Calculated properties

When vacancy-ordered double perovskite HfRb2Cl6 [Fm-3m] is calculated with GGA-PBE (remark: without LO-TO splitting), the highest zone-center phonon is 321 cm⁻¹.
When GeWTe8 [P422] is calculated with revPBE, the calculated band gap is 0.0 eV.
When a sheet of VZrSe2Te2 (+1.6% in-plane biaxial strain) is calculated with PET-OMat-S (machine-learned potential), the energy relative to the unstrained cell is 3.563 meV/atom and the mean in-plane stress, positive in tension is 0.887 N/m.
When Al4GaInN6 [Cm] is calculated with PET-MAD-S 1.6 (machine-learned potential) (remark: without LO-TO splitting), the highest zone-center phonon is 807 cm⁻¹.
When Zn3SeTe2 [I-4m2] is calculated with LDA, the formation energy is -0.3 eV per atom.
We ran GGA-PBE on BiMn3O8 [R-3m] and found that its largest spin moment on one atom is 2.653 μB.
When Ni3Zr2Ba2O8 [I4/mmm] is calculated with GGA-PBE, the magnetic moment is 0.0 μB per atom.
We ran GGA-PBE on AlHf4N3 [P63/mmc] ((0001) in-plane biaxial strain of +1%) and found that its lattice constant a is 3.228 Å, its lattice constant c is 24.64 Å, its density is 11.70 g/cm³, its mean distance to the nearest neighbour is 2.342 Å, its shortest distance from Al to its first shell of neighbours is 2.948 Å and its longest distance from Al to its first shell of neighbours is 3.228 Å.
We ran GGA-PBEsol on K3Sb2Cl9 [P321] (-3% biaxial strain in the (0001) plane) and found that its electron effective mass is 0.93 electron masses.
We ran LDA on Tl3AsSe2S [Cm] ((001) in-plane biaxial strain of +2.25%) (remark: doubtful: the gap is so narrow that the bands may be inverted) and found that its hole mass (harmonic mean over directions) is 0.270 m_e.
When chalcopyrite-type SnZnSb2 (under an applied pressure of 2 GPa) is calculated with optB88-vdW, the lowest optical phonon at the zone centre (negative if imaginary) is 29.67 cm⁻¹.
When InAuSe2 [P3m1] is calculated with PET-MAD-S 1.6 (machine-learned potential), the shear modulus (Hill average) is 10.41 GPa, the Young's modulus (Hill average) is 28.94 GPa, the elastic constant C11 is 88.64 GPa, the elastic constant C12 is 67.38 GPa, the elastic constant C13 is 14.82 GPa and the elastic constant C33 is 56.77 GPa.